monoclinic HfS3Se2 [P2_1/m, No. 11] | HSE06 | calculated energy band gap 0.00 eV
monoclinic CsF6LuTl2 [P2_1/c, No. 14] | PBE | magnetization M 0.00 Bohr magnetons per atom
monoclinic O7PSV [P2_1, No. 4] | r2SCAN+rVV10 | atomic volume 12.8 Å3/atom
Pr4Lu2O9 [C2/m] | r²SCAN (remark: 4f moments left out) | magnetization M 0.00 Bohr magnetons per atom
cubic F6HgK2 [Fm-3m, No. 225] | PBE | calculated energy band gap 0.56 eV
rhombohedral Hf5Se12Sn2 [R-3m, No. 166] | r2SCAN+rVV10 | magnetization M 0.00 Bohr magnetons per atom
trigonal AlEuF6Li [P-31c, No. 163] | r2SCAN+U, with Eu²⁺ and U = 5 eV | energy position of the first unoccupied 4f state from r²SCAN+U 15.3 eV | uppermost filled 4f level position calculated with r2SCAN + Hubbard U 4.5 eV
orthorhombic B4MoTi2 [Pmm2, No. 25] | r²SCAN | magnetization M 0.00 Bohr magnetons per atom